DFT results

rhombohedral Ag₂ZrCl₆ (space group R-3, #148), +1% biaxial strain parallel to (0001) by PET-MAD-S 1.6+D3(BJ) (machine-learned potential) => energy relative to the unstrained cell 0.565 meV/atom, mean in-plane stress, positive in tension 0.352 GPa
AgSnGaF6 (space group P312), -2% biaxial strain in the (11-20) plane by DFT-PBEsol => energy relative to the unstrained cell 0.599 meV/atom, mean in-plane stress, positive in tension -0.305 GPa
3R-tungsten disulfide (space group R3m, #160), +2.4% biaxial strain parallel to (0001) by GFN1-xTB (tight binding) (remark: doubtful: it relaxed to a cell whose proportions differ from the given one's by over 8%) => energy relative to the unstrained cell 14.07 meV/atom, mean in-plane stress, positive in tension 5.322 GPa
rhombohedral MgInAlO₄ (space group R3m, #160), uniaxially strained by +2% along [0001] by MACE-MPA-0 (machine-learned potential) => energy relative to the unstrained cell 2.797 meV/atom, uniaxial stress, positive in tension 3.891 GPa
tetragonal lead metatantalate (space group P4/mmm, #123), uniaxially strained by +2.25% along [001] by DFT-PBEsol => energy relative to the unstrained cell 6.474 meV/atom, uniaxial stress, positive in tension 6.349 GPa
cubic titanium orthosilicate (space group F-43m, #216), +3% (001) biaxial strain, out-of-plane dimension fixed by MACE-MPA-0 (machine-learned potential) => energy relative to the unstrained cell 24.45 meV/atom, mean in-plane stress, positive in tension 5.886 GPa
orthorhombic PdSbAs (space group Pmn2₁, #31), +1.6% biaxial strain parallel to (001) by SevenNet-0 (machine-learned potential) (remark: doubtful: it relaxed to a cell whose proportions differ from the given one's by over 8%) => energy relative to the unstrained cell 2.666 meV/atom, mean in-plane stress, positive in tension 1.249 GPa
tetragonal HfAu₄ (space group I4/m, #87), uniaxially strained by +1% along [001] by PET-OMat-S (machine-learned potential) => energy relative to the unstrained cell 0.277 meV/atom, uniaxial stress, positive in tension 0.506 GPa
orthorhombic CaGe (space group Cmcm, #63), +3% (001) biaxial strain, out-of-plane dimension fixed by MACE-MPA-0 (machine-learned potential) => energy relative to the unstrained cell 14.72 meV/atom, mean in-plane stress, positive in tension 2.905 GPa
Cu2HgSnSe2Te2 (space group Fmm2), -1% uniaxial strain along [010] by SevenNet-0 (machine-learned potential) => energy relative to the unstrained cell 0.248 meV/atom, uniaxial stress, positive in tension -0.282 GPa
alpha-TiCr₂, shear strain of +1.12% between the [001] and [110] directions by PET-OMat-S (machine-learned potential) => energy relative to the unstrained cell 0.338 meV/atom, shear stress 0.742 GPa
rhombohedral Al₄P₃As (space group R3m, #160), -0.5% biaxial strain parallel to (0001) by OFR2 => energy relative to the unstrained cell 0.697 meV/atom, mean in-plane stress, positive in tension -0.939 GPa
tetragonal Fr₂RbH₃ (space group I4/mmm, #139), -3% biaxial strain parallel to (100) by PET-MAD-S 1.6 (machine-learned potential) => energy relative to the unstrained cell 4.862 meV/atom, mean in-plane stress, positive in tension -0.849 GPa
monoclinic In₄AlGaP₂As₄ (space group Cm, #8), +1.5% biaxial strain parallel to (001) by PET-MAD-S 1.6+D3(BJ) (machine-learned potential) => energy relative to the unstrained cell 4.632 meV/atom, mean in-plane stress, positive in tension 1.931 GPa
rhombohedral Mg₂HgZn₂Se₅ (space group R3m, #160), uniaxially strained by +1% along [11-20] by PET-OMat-S+D3(BJ) (machine-learned potential) => energy relative to the unstrained cell 0.392 meV/atom, uniaxial stress, positive in tension 0.493 GPa
rhombohedral CaCd₂Zn₂Te₅ (space group R3m, #160), uniaxially strained by -0.75% along [0001] by DFT-r2SCAN => energy relative to the unstrained cell 0.354 meV/atom, uniaxial stress, positive in tension -0.442 GPa
orthorhombic HgMg₃Te₄ (space group Amm2, #38), uniaxially strained by +1% along [001] by DFT-PBEsol => energy relative to the unstrained cell 0.212 meV/atom, uniaxial stress, positive in tension 0.206 GPa
hexagonal ZnMoN₂ (space group P6₃/mmc, #194), +1.5% biaxial strain parallel to (10-10) by TM => energy relative to the unstrained cell 6.145 meV/atom, mean in-plane stress, positive in tension 7.227 GPa
rock-salt lead selenide (space group Fm-3m, #225), +2.4% (110) biaxial strain, out-of-plane dimension fixed by vdW-DF2 => energy relative to the unstrained cell 10.50 meV/atom, mean in-plane stress, positive in tension 2.034 GPa
tetragonal Ba₃Sc₂Cu₂O₅S₂ (space group I4/mmm, #139), uniaxially strained by -1.5% along [001] by r2SCAN+D3(BJ)-ATM => energy relative to the unstrained cell 0.874 meV/atom, uniaxial stress, positive in tension -1.143 GPa
monoclinic PtSeSO₈ (space group Cm, #8), -1.6% biaxial strain parallel to (010) by rVV10 => energy relative to the unstrained cell 1.143 meV/atom, mean in-plane stress, positive in tension -0.847 GPa
rhombohedral InAl₅N₄As₂ (space group R3, #146), +1.6% biaxial strain parallel to (0001) by vdW-DF3-opt2 => energy relative to the unstrained cell 6.056 meV/atom, mean in-plane stress, positive in tension 3.748 GPa
zinc selenide, uniaxially strained by +3% along [110] by DFT-PBEsol => energy relative to the unstrained cell 4.259 meV/atom, uniaxial stress, positive in tension 2.237 GPa
monoclinic iridium pernitride (space group P2₁/c, #14), uniaxially strained by -2.4% along [010] by DFT-PBEsol => energy relative to the unstrained cell 14.74 meV/atom, uniaxial stress, positive in tension -22.28 GPa
LT-zirconium molybdate, uniaxially strained by +1% along [001] by r2SCAN+SOC => energy relative to the unstrained cell 0.494 meV/atom, uniaxial stress, positive in tension 0.858 GPa
orthorhombic TiAg (space group Pmma, #51), -2.4% biaxial strain parallel to (010) by DFT-PBEsol (remark: doubtful) => energy relative to the unstrained cell 6.688 meV/atom
γ-indium monoselenide (space group R3m, #160), shear strain of +3.38% between the [1-100] and [11-20] directions by DFT (LDA) => energy relative to the unstrained cell 2.358 meV/atom, shear stress 0.794 GPa
orthorhombic Li₂TaNbO₆ (space group Amm2, #38), +1% (001) biaxial strain, out-of-plane dimension fixed by PET-OMat-S (machine-learned potential) => energy relative to the unstrained cell 1.729 meV/atom, mean in-plane stress, positive in tension 1.888 GPa
rhombohedral Mg₂Zn₃S₅ (space group R3m, #160), shear strain of +2.25% between the [1-100] and [11-20] directions by DFT-PBEsol => energy relative to the unstrained cell 0.863 meV/atom, shear stress 0.599 GPa
β-gallium(II) sulfide, uniaxially strained by -1.5% along [0001] by DFT (LDA) => energy relative to the unstrained cell 0.672 meV/atom, uniaxial stress, positive in tension -0.496 GPa
trigonal HfPt₃S₈ (space group P-3m1, #164), -1.5% biaxial strain parallel to (0001) by rVV10 => energy relative to the unstrained cell 5.476 meV/atom, mean in-plane stress, positive in tension -2.925 GPa
monoclinic Hg₃In₃As₂PSe₃ (space group Cm, #8), +3% biaxial strain parallel to (010) by PET-MAD-S 1.6 (machine-learned potential) => energy relative to the unstrained cell 15.44 meV/atom, mean in-plane stress, positive in tension 2.816 GPa